Simulation summary

At the transition-state theory on rev-vdW-DF2//r2SCAN+rVV10 level, the etch step (*Si)GeHF2 → *SiF + GeHF(g) (GeHF leaving) on Si(111):H with one H per top Si (cell area 1.15 nm²) (remark: r2SCAN+rVV10 missed its lab check on barriers) shows a log10 of the rate constant of the barrier-crossing step at 25 °C, with k in s⁻¹ of -5.5, a log10 of the rate constant of the barrier-crossing step at 250 °C, with k in s⁻¹ of 2.5 and a log10 of the rate constant of the barrier-crossing step at 600 °C, with k in s⁻¹ of 6.7.
According to transition-state theory on r2SCAN+rVV10, the reaction N-H* + HfCp(NMe2)3 → N-Hf(NMe2)3* + CpH (first ligand exchange) on NH$_2$/NH-terminated β-Si$_3$N$_4$(0001) (6.0 NH$_2$ nm⁻², 6.0 NH nm⁻²) (surface supercell of 1.50 nm²) (remark: this method missed its lab check on barriers; a higher saddle may lie on the way) has a lg(k/s⁻¹), adsorbed state → TS, at 100 °C of -13.0, a lg(k/s⁻¹), adsorbed state → TS, at 200 °C of -7.4, a lg(k/s⁻¹), adsorbed state → TS, at 300 °C of -3.9 and a lg(k/s⁻¹), adsorbed state → TS, at 400 °C of -1.3.